Task: estimate the HSE06 result for MgCdZn2Te4 in Fmm2, no. 42.
Answer: lattice parameter a 8.909 angstrom, lattice parameter b 8.912 angstrom, unit-cell edge length c 12.76 angstrom, ρ_calc 5.099 g/cm³, mean NN distance 2.711 angstrom and mean separation ⟨d⟩ between cadmium and its 4 closest neighbors 2.826 angstrom

Q: What does r2SCAN give for YFeC in P42/mmc, no. 131?
A: The lattice parameter a is 3.673 angstrom and the unit-cell edge length c is 6.976 angstrom.

Task: estimate the r2SCAN result for the Fe(Mo) defect in WMo2Cr in P4/mmm, no. 123 (1 in 16).
Answer: lattice parameter a 3.088 angstrom and unit-cell edge length c 6.160 angstrom

Task: estimate the r2SCAN result for Sc4AsBi3 in Cmmm.
Answer: lattice parameter a 8.363 angstrom, lattice parameter b 11.77 angstrom, unit-cell edge length c 4.139 angstrom, ρ_calc 7.190 g/cm³, mean NN distance 2.883 angstrom and mean separation ⟨d⟩ between arsenic and its 6 closest neighbors 2.828 angstrom

Task: estimate the rVV10 result for Se substituting for O (next to 1 Mg and 3 Sn) in Mg3Sn2ZnO6 in Pm (1 in 24).
Answer: lattice parameter a 3.769 angstrom, lattice parameter b 4.197 angstrom, unit-cell edge length c 10.46 angstrom, ⟨d⟩ from the doped site to its 4 NNs 2.670 angstrom and change in cell volume per atom 3.584 %

Q: What does r2SCAN give for AcCdPO in P4/nmm?
A: The lattice parameter a is 4.266 angstrom, the unit-cell edge length c is 9.364 angstrom, the ρ_calc is 7.529 g/cm³, the mean NN distance is 2.588 angstrom and the mean separation ⟨d⟩ between phosphorus and its 4 closest neighbors is 2.698 angstrom.

Q: What does PBEsol give for Cr3Si-type V3Au?
A: The lattice parameter a is 4.808 angstrom.
In experiments on V3Au (Pm-3n), a = 4.883 Å (A15).

Task: estimate the r2SCAN result for RhIn5 in I4/mcm, no. 140.
Answer: lattice parameter a 7.085 angstrom and unit-cell edge length c 10.77 angstrom